Simulation summary

We ran DFT (r2SCAN) on an O vacancy with 2 N in place of 2 O beside it near the interface of orthorhombic HfO2(100) on amorphous SiO2 (within orthorhombic-phase HfO2 at a distance of 0.7 Å from interface 1) (remark: one site in one model; a lower state of another sort isn't counted; involves a charge at which two N have bonded as N2 or its anion; the defect moves or rebonds away from this site; includes a wider rearrangement of the stack; not checked against measurements) and found that its passivation reaction energy (negative if exothermic) exchanging atoms with N2 molecules and O2 molecules (Fermi level at mid-gap of orthorhombic HfO2) is 6.88 eV.